First-principles data

* Ti3Pt2In3 [#189]: r²SCAN bandgap calculated with spin–orbit coupling (SOC) 0.00 eV
* PbSe [Pm-3m]: HSE bandgap calculated with spin–orbit coupling (SOC) 0.00 eV [measured: PbSe (phase not stated): band gap 0.26 eV (298 K, direct, at L, optical absorption)]
* PtV5Te12 [#8]: r²SCAN+rVV10 bandgap calculated with spin–orbit coupling (SOC) 0.00 eV
* Er5Tl3 [#193]: r²SCAN (remark: 4f levels left out) bandgap calculated with spin–orbit coupling (SOC) 0.00 eV
* WNi6Cu [#123]: r²SCAN bandgap calculated with spin–orbit coupling (SOC) 0.00 eV
* MnPtTe4 [C2/m]: r²SCAN+rVV10 bandgap calculated with spin–orbit coupling (SOC) 0.00 eV
* Pt6AuGa [P4/mmm]: r²SCAN bandgap calculated with spin–orbit coupling (SOC) 0.00 eV
* SrCaSn2P2 [P4mm]: HSE bandgap calculated with spin–orbit coupling (SOC) 0.00 eV